Computed values

formula, space group, system, functional, remark, result
amorphous gallium-zinc oxide (1:1 Ga:Zn), -, "O atom (bonded to 2 Ga and 1 Zn; 3.47 Å from the defect) at interstitial H (charge +1; as a hydroxyl; nearest metals Ga at 2.4 Å, Zn at 2.6 Å, Ga at 2.7 Å, Zn at 2.9 Å and Ga at 3.1 Å)", HSE06 on r2SCAN geometries, such values missed their lab check; a learned potential made the glass, ¹⁷O C_Q 4.70 MHz
PTa, I4_1md, "unsupported (001) film with a thickness of 0.57 nm, made, 4 atomic layers, unlike faces with the top one Ta-terminated, with 9 F atoms/nm² adsorbed in an ordered layer on the top face", PBEsol + non-self-consistent spin-orbit coupling on rescaled r2SCAN geometries, -, DOS at EF per conductor atom 0.601 states/(eV atom)
rutile GeO2, P42/mnm, "Co on Ge's site, charge -2, spin 3/2, about D2h symmetry, nucleus: O with 2 Ge at 1.81 Å and 1 Co at 2.01 Å, 2.01 Å from the atom with the most spin, mean of 4 alike", DD-PBE0 on HSE06 geometries, -, ¹⁷O isotropic hyperfine coupling constant -17.8 MHz; A_dip(¹⁷O) (A∥ = A_iso + 2A_dip) -2.71 MHz; ¹⁷O quadrupole coupling constant -7.26 MHz; spin-up minus spin-down electron count in the atom's Voronoi cell 0.040 electrons
a shorted capacitor of polar (Pca21) ZrO2 (001) between Mo(110) electrodes, -, "8 cation planes thick, bcc Mo strained to fit the film, abrupt single-domain model, polarization counted from cubic fluorite, with 1/2 O added and 1/2 H added for each outermost cation at its top interface, polarized away from the top interface", LDA on r2SCAN+rVV10 geometries, not checked against measurements; includes any change in the interface's reconstruction, "interface hydroxylation energy vs. O2 and H2 at 0 K, without corrections -4.93 eV per OH added"
pristine Cu(111) slab, -, "band of the rock of CH3 bonded to C (mixed with the C-C stretch of CH3 bonded to C; one mode per cell) at the reacting site after the step EtSH → SEt* + H* (EtSH dissociates at a bond to H), 0.9 nm² cell", r2SCAN+rVV10, the product may have lower forms, proportion of the band due to the named motion 46 %
otherwise H-covered Ge(110), -, "band of the Ge-H stretch of GeH bonded to three Ge (one mode per cell) beside the reacting site before the step GeH4(g) → GeH3* + H* (at two bonded surface atoms (bare Ge and bare Ge)), 1.4 nm² cell", GGA-PBEsol, -, harmonic vibrational frequency 1958 cm-1
Al3Ni2, P-3m1, "F at a vacancy of Ni near Ni on Al's site, replacing one 2d Al atom", r²SCAN, not checked against measurements, "formation energy relative to that of off-center F on Al's site, at the 2d Al site -0.43 eV"
β-Si3N4(0001) with 6.0 OH and 6.0 NH per nm², -, "band of the antisymmetric Si-N stretch of NH bonded to two Si (mixed with the Si-O stretch of OH bonded to Si; bend of OH bonded to Si; 11 modes per cell), 1.5 nm² cell", rev-vdW-DF2, -, average bond length for the stretching mode 1.727 Å
a shorted capacitor of polar (Pca21) ZrO2 (001) between Ti-ended TiN(111) electrodes, -, "8 cation planes thick, rock-salt TiN strained to fit the film, abrupt single-domain model, polarization counted from cubic fluorite, with 1/2 F added for each outermost cation at its top interface", TASK on r2SCAN+rVV10 geometries, "not checked against measurements; a band edge is near the Fermi level in r2SCAN+rVV10, so carriers may spill into the film; electrons in the film probably pin an interface's barrier; such voltages were far off in lab checks, mostly with the wrong sign", "built-in potential Vbi (n-type Schottky barrier at the top electrode minus that at the bottom, at D = 0) 0.40 V"
the reaction TiF4* → TiF3* + F* on Al-terminated γ-TiAl(110) precovered with 8.8 H per nm², -, 1.37 nm² cell, harmonic transition-state theory on optB88-vdW//rev-vdW-DF2, "the same calculation in rev-vdW-DF2 missed its lab check on clean surfaces' barriers; may be too fast, as any rise to the separated fragments isn't counted", "log10(kf/s⁻¹) at 200 °C 0.9; log10(kf/s⁻¹) at 300 °C 3.1; log10(kf/s⁻¹) at 400 °C 4.7; log10 γ (reaction probability per gas-phase collision with the surface, no blocking by the layer, 300 °C) 0.0"
Zn-Si co-doped wurtzite GaN with 16.7% Zn and 16.7% Si on the cation sites, -, "(0001) film at -2% biaxial strain, one quasi-random Ga32Zn8Si8N48 cell, uniform polarization reversal through the layered hexagonal structure", DFT-LDA, not checked against measurements, "polarization switching barrier 638.9 meV per formula unit; total energy change on polarization reversal with the dopant configuration frozen 2.1 meV per formula unit; spontaneous polarisation along c, taken as half the switched charge 148.5 μC/cm2"
gaseous CuF(hfac), -, name: fluoro(hexafluoroacetylacetonato)copper, r2SCAN-D4//ωB97X-D3(BJ), not checked against measurements, vertical IE 10.11 eV; EA (adiabatic) 2.91 eV